Computed values

Q: What does DFT-PBEsol give for a scandium-for-indium substitution (ScIn) in ZnInGaO$_{4}$ (R3m, rhombohedral) (ordered approximant, zero net defect charge)?
A: The radial distance R of the 5 nearest O atoms from Sc is 2.14 Å, the harmonic scandium–oxygen stretch constant for the 5 closest oxygen atoms is 2.5 eV/Å², the 6th shortest Sc–O interatomic distance is 2.15 Å and the Sc–O stretching force constant for the 6th nearest O atom is 2.4 eV/Å².

Q: What does DFT-PBEsol give for Sc on Mg's site in MgO (Fm-3m) (charge +1)?
A: The radial distance R of the 6 nearest O atoms from Sc is 2.10 Å and the harmonic scandium–oxygen stretch constant for the 6 closest oxygen atoms is 3.6 eV/Å².